Calculated properties

## Ga3Pt4TiSr2 (space group No. 115)
PBEsol results
density: 10.47 g/cm³
mean distance to the nearest neighbour: 2.686 Å
lattice constant a: 4.164 Å
lattice constant c: 11.10 Å
mean distance from the Ti site to its 8 nearest neighbours: 2.764 Å

## Cu3ClI2 (space group No. 44)
PBEsol results
density: 5.575 g/cm³
mean distance to the nearest neighbour: 2.408 Å
lattice constant a: 4.096 Å
lattice constant b: 12.28 Å
lattice constant c: 5.683 Å

## Al2MgCo4Mn (space group No. 47)
r2SCAN results
remark: doubtful
density: 6.355 g/cm³
mean distance to the nearest neighbour: 2.462 Å
lattice constant a: 2.958 Å
lattice constant b: 4.027 Å
lattice constant c: 8.092 Å
mean distance from the Mg site to its 14 nearest neighbours: 2.699 Å

## TiCo3Pt5 (space group Imm2)
r2SCAN results
density: 15.77 g/cm³
mean distance to the nearest neighbour: 2.650 Å
lattice constant a: 3.802 Å
lattice constant b: 8.145 Å
lattice constant c: 8.162 Å
mean distance from the Pt site to its 12 nearest neighbours: 2.717 Å

## Pt2RhCo4Ni (space group P4/mmm)
PBEsol results
density: 13.44 g/cm³
mean distance to the nearest neighbour: 2.566 Å
lattice constant a: 3.667 Å
lattice constant c: 7.235 Å
mean distance from the Pt site to its 12 nearest neighbours: 2.581 Å

## Sc4CoPd2Zn (space group R-3m)
r2SCAN results
density: 6.195 g/cm³
mean distance to the nearest neighbour: 2.748 Å
lattice constant a: 4.603 Å
lattice constant c: 22.66 Å
mean distance from the Co site to its 8 nearest neighbours: 2.771 Å

## Hg3Cd4S2Se5 (space group No. 160)
r2SCAN results
density: 7.909 g/cm³
mean distance to the nearest neighbour: 2.807 Å
lattice constant a: 3.998 Å
lattice constant c: 68.73 Å
mean distance from the Hg site to its 6 nearest neighbours: 2.835 Å

## Ru2ScBP (space group No. 63)
PBEsol results
density: 6.878 g/cm³
mean distance to the nearest neighbour: 2.128 Å
lattice constant a: 3.665 Å
lattice constant b: 11.06 Å
lattice constant c: 6.882 Å
mean distance from the Sc site to its 4 nearest neighbours: 2.558 Å

## V4S2Te3Se3 (space group No. 6)
r2SCAN+rVV10 results
density: 5.629 g/cm³
mean distance to the nearest neighbour: 2.476 Å
lattice constant a: 5.885 Å
lattice constant b: 3.397 Å
lattice constant c: 13.10 Å
β of the conventional cell: 90.70 °

## PdTbC2 (space group No. 38)
PBEsol results
density: 8.953 g/cm³
mean distance to the nearest neighbour: 1.864 Å
lattice constant a: 3.534 Å
lattice constant b: 4.751 Å
lattice constant c: 6.393 Å
mean distance from the Pd site to its 4 nearest neighbours: 2.097 Å

## InNi2Cu (space group No. 119)
r2SCAN results
density: 9.450 g/cm³
mean distance to the nearest neighbour: 2.628 Å
lattice constant a: 3.765 Å
lattice constant c: 7.332 Å
mean distance from the Cu site to its 12 nearest neighbours: 2.639 Å

## Ti6C (space group No. 162)
r2SCAN results
density: 4.488 g/cm³
mean distance to the nearest neighbour: 2.104 Å
lattice constant a: 5.148 Å
lattice constant c: 4.825 Å
mean distance from the Ti site to its first shell of neighbours: 2.104 Å

## Ru8V (space group No. 139)
r2SCAN results
density: 11.71 g/cm³
mean distance to the nearest neighbour: 2.661 Å
lattice constant a: 8.041 Å
lattice constant c: 3.768 Å
mean distance from the Ru site to its 12 nearest neighbours: 2.674 Å

## Al4CuPt3 (space group No. 47)
r2SCAN results
density: 11.18 g/cm³
mean distance to the nearest neighbour: 2.619 Å
lattice constant a: 3.282 Å
lattice constant b: 4.137 Å
lattice constant c: 8.280 Å
mean distance from the Pt site to its 8 nearest neighbours: 2.645 Å

## silver selenide (Ag2Se) (space group No. 224)
r2SCAN results
density: 5.440 g/cm³
mean distance to the nearest neighbour: 2.445 Å
lattice constant a: 5.645 Å
mean distance from the Ag site to its 2 nearest neighbours: 2.445 Å
measured: Ag2Se (P212121): density = 8.187 g/cm³

## Fe2YbGe2 (space group No. 139), spins alternating (110) planes
r2SCAN results
remark: doubtful
density: 8.516 g/cm³
mean distance to the nearest neighbour: 2.545 Å

## GaAlPd5Ca (space group No. 107)
r2SCAN results
density: 8.769 g/cm³
mean distance to the nearest neighbour: 2.653 Å
lattice constant a: 4.145 Å
lattice constant c: 14.75 Å
mean distance from the Ca site to its 12 nearest neighbours: 2.967 Å

## CsCl-type iron monosilicide, -0.5% uniaxial strain along [001]
r2SCAN results
density: 6.896 g/cm³
mean distance to the nearest neighbour: 2.359 Å
shortest distance from Si to its first shell of neighbours: 2.359 Å
longest distance from Si to its first shell of neighbours: 2.359 Å
mean transverse strain: 0.110 %
measured: unstrained FeSi (P213): density = 6.162 g/cm³ (X-ray)

## Zn3NaAgO4 (space group No. 8)
r2SCAN results
density: 5.632 g/cm³
mean distance to the nearest neighbour: 2.015 Å
lattice constant a: 11.28 Å
lattice constant b: 3.364 Å
lattice constant c: 8.063 Å
β of the conventional cell: 131.1 °

## InKS2 (space group No. 5)
r2SCAN results
density: 2.590 g/cm³
mean distance to the nearest neighbour: 2.636 Å
lattice constant a: 12.28 Å
lattice constant b: 7.307 Å
lattice constant c: 6.589 Å
β of the conventional cell: 108.9 °

## SnTa (space group No. 139)
r2SCAN results
density: 11.08 g/cm³
mean distance to the nearest neighbour: 2.863 Å
lattice constant a: 3.449 Å
lattice constant c: 15.11 Å
mean distance from the Ta site to its 13 nearest neighbours: 3.065 Å

## Co3Ni2 (space group No. 139)
PBEsol results
density: 9.424 g/cm³
mean distance to the nearest neighbour: 2.443 Å
lattice constant a: 2.446 Å
lattice constant c: 17.33 Å
mean distance from the Ni site to its 12 nearest neighbours: 2.453 Å

## WVGe (space group No. 129)
r2SCAN results
density: 11.12 g/cm³
mean distance to the nearest neighbour: 2.532 Å
lattice constant a: 3.676 Å
lattice constant c: 6.794 Å
mean distance from the V site to its 5 nearest neighbours: 2.591 Å

## CdCs2Se2 (space group No. 72)
HSE06 results
density: 4.529 g/cm³
mean distance to the nearest neighbour: 3.096 Å
lattice constant a: 7.684 Å
lattice constant b: 14.54 Å
lattice constant c: 7.040 Å
mean distance from the Se site to its 2 nearest neighbours: 2.701 Å